Simulation summary

DFT-r2SCAN run on CdI2-type MnI2, at 8 GPa (remark: not the ground state) finished: net magnetization = 1.67 Bohr magnetons per atom
BLYP run on Fe4 S1 Te3 [Pmm2, no. 25] (remark: doubtful: it relaxed to a cell whose proportions differ from the given one's by over 8%) finished: net magnetization = 1.32 Bohr magnetons per atom
DFT-r2SCAN run on indium manganese platinum oxide (In6Mn2PtO8) [Fm-3m, no. 225] finished: net magnetization = 0.00 Bohr magnetons per atom
DFT-PBE run on iron gallium arsenide (Fe6GaAs) [P-6m2, no. 187], spins ferromagnetic finished: net magnetization = 1.67 Bohr magnetons per atom
PBE+U run on K2MnFeF6 [P21/m] finished: net magnetization = 0.00 Bohr magnetons per atom
DFT-PBEsol run on Fe-Ga-Bi compound Fe6GaBi [P-6m2, no. 187], spins alternating (0001) planes finished: net magnetization = 0.03 Bohr magnetons per atom
DFT-r2SCAN run on YV4Ag3O12 [C2/m] finished: net magnetization = 0.00 Bohr magnetons per atom
DFT-PBEsol run on Ta-W-Co compound TaWCo6 [P-6m2, no. 187], spins ferromagnetic finished: net magnetization = 0.00 Bohr magnetons per atom